a single Cr adatom at a B step (with a triangular microfacet) of Au(111) | transition-state theory on PBEsol with r2SCAN+rVV10's prefactor (remark: the same calculation in r2SCAN+rVV10 missed its lab check on barriers) | rate per path of hopping along the step's foot (25 °C): 5.6e+06 s⁻¹ | rate per path of hopping along the step's foot (100 °C): 7.6e+07 s⁻¹ | rate per path of hopping along the step's foot (250 °C): 1.5e+09 s⁻¹ | rate per path of hopping along the step's foot (400 °C): 7.5e+09 s⁻¹
single Mg adatom at an A step (with a square microfacet) of Cu(111) | transition-state theory on r2SCAN+rVV10 (remark: this method missed its lab check on barriers; only a scale, as the barrier is under 3 kT) | rate per path of hopping along the step's foot (400 °C): 2.4e+11 s⁻¹
a single Zr adatom at a close-packed step of Ir(100) | transition-state theory on r2SCAN+rVV10 (remark: this method missed its lab check on barriers) | rate per path of hopping along the step's foot (25 °C): 14 s⁻¹ | rate per path of hopping along the step's foot (100 °C): 2700 s⁻¹ | rate per path of hopping along the step's foot (250 °C): 1.1e+06 s⁻¹ | rate per path of hopping along the step's foot (400 °C): 3.2e+07 s⁻¹
single Zn adatom at an A step (with a square microfacet) of Ag(111) | transition-state theory on RPBE with r2SCAN+rVV10's prefactor (remark: the same calculation in r2SCAN+rVV10 missed its lab check on barriers) | rate per path of hopping along the step's foot (25 °C): 5.7e+08 s⁻¹ | rate per path of hopping along the step's foot (100 °C): 3.3e+09 s⁻¹ | rate per path of hopping along the step's foot (250 °C): 2.5e+10 s⁻¹ | rate per path of hopping along the step's foot (400 °C): 7.7e+10 s⁻¹
Sb monomer at a close-packed step on W(110) | transition-state theory on r2SCAN+rVV10 (remark: this method missed its lab check on barriers; the slab's magnetism may be an artefact) | rate per path of hopping along the step's foot (25 °C): 720 s⁻¹ | rate per path of hopping along the step's foot (100 °C): 56000 s⁻¹ | rate per path of hopping along the step's foot (250 °C): 8.1e+06 s⁻¹ | rate per path of hopping along the step's foot (400 °C): 1.3e+08 s⁻¹
single Ti adatom at an A step (with a square microfacet) of Zr(0001) | transition-state theory on r2SCAN+rVV10 with PBEsol's prefactor (remark: this method missed its lab check on barriers; functionals disagree on its spin; the slab's magnetism may be an artefact) | rate per path of hopping along the step's foot (25 °C): 99000 s⁻¹ | rate per path of hopping along the step's foot (100 °C): 3.4e+06 s⁻¹ | rate per path of hopping along the step's foot (250 °C): 1.9e+08 s⁻¹ | rate per path of hopping along the step's foot (400 °C): 1.8e+09 s⁻¹
single Ag adatom at an A step (with a square microfacet) of Os(0001) | transition-state theory on PBEsol with r2SCAN+rVV10's prefactor (remark: the same calculation in r2SCAN+rVV10 missed its lab check on barriers) | rate per path of hopping along the step's foot (25 °C): 380000 s⁻¹ | rate per path of hopping along the step's foot (100 °C): 9.3e+06 s⁻¹ | rate per path of hopping along the step's foot (250 °C): 3.6e+08 s⁻¹ | rate per path of hopping along the step's foot (400 °C): 2.8e+09 s⁻¹
one adsorbed titanium atom at a step with a triangular microfacet (B type) on the (0001) surface of ruthenium | transition-state theory on r2SCAN+rVV10 with PBEsol's prefactor (remark: this method missed its lab check on barriers; the slab's magnetism may be an artefact) | rate per path of hopping along the step's foot (25 °C): 4.1e+08 s⁻¹ | rate per path of hopping along the step's foot (100 °C): 2.4e+09 s⁻¹ | rate per path of hopping along the step's foot (250 °C): 1.7e+10 s⁻¹ | rate per path of hopping along the step's foot (400 °C): 5.2e+10 s⁻¹
a single Mn adatom at a B step (with a triangular microfacet) of Re(0001) | transition-state theory on PBEsol with r2SCAN+rVV10's prefactor (remark: the same calculation in r2SCAN+rVV10 missed its lab check on barriers) | rate per path of hopping along the step's foot (25 °C): 1.2e+09 s⁻¹ | rate per path of hopping along the step's foot (100 °C): 5e+09 s⁻¹ | rate per path of hopping along the step's foot (250 °C): 2.5e+10 s⁻¹ | rate per path of hopping along the step's foot (400 °C): 6e+10 s⁻¹
a single Cu adatom at a B step (with a triangular microfacet) of Pd(111) | transition-state theory on PBEsol (remark: the same calculation in r2SCAN+rVV10 missed its lab check on barriers; the program warned about an electronic state) | rate per path of hopping along the step's foot (25 °C): 1.4e+06 s⁻¹ | rate per path of hopping along the step's foot (100 °C): 2.5e+07 s⁻¹ | rate per path of hopping along the step's foot (250 °C): 6.7e+08 s⁻¹ | rate per path of hopping along the step's foot (400 °C): 4.1e+09 s⁻¹